S at the bcc Mo Σ3(110) twist grain boundary (one solute atom per 0.84 nm²) was studied in r2SCAN (remark: this method missed its lab check), where its segregation energy at the most stable site, relative to a substitutional site in bulk Mo (negative = favorable segregation) equals -0.63 eV.